DFT results

HSE predicts that substitutional Sn on the Cd site in tetragonal CdCu2GeSe4 (1-in-4 replacement) has a computed highest occupied to lowest unoccupied eigenvalue gap of 0.000 eV.

MGGAC predicts that a (101) slab of CuNb2 (thickness ≈ 8 Å) has a N(E) within ~0.2 eV of E_F of 1.185 states/eV per atom.

r²SCAN predicts that a neutral Sb vacancy (site 3 of 3) in Ba2Rh3PdSb4 (P-4m2) (30-atom cell) has a mean outward relaxation of the nearest neighbours around the defect of 0.407 Å and a largest atomic shift in the host crystal of 0.526 Å.

LDA predicts that the (110) surface of Al4Cu (I4/mmm, tetragonal) (6.0 Å thick film) has a surface energy of 1.24 J m-2.

SevenNet-l3i5 (machine-learned potential) predicts that the (101) surface of Ga4CuPt (P4/mmm, tetragonal) (13.5 Å thick film) has a surface energy of 0.63 J m-2.

OFR2 predicts that Pd3AgO6 (Cmmm) has a N(E) within ~0.4 eV of E_F of 0.344 states/eV per atom.

SCAN gives CdPb2S3 (P-3m1, trigonal) a computed widest DOS gap near the Fermi level E_F of 0.987 eV and a computed highest occupied to lowest unoccupied eigenvalue gap of 0.987 eV.

PET-OMat-S (machine-learned potential) gives the (001) surface of TiHf2C2 (C2/m, monoclinic) (5.9 Å thick film) a surface energy of 1.82 J m-2.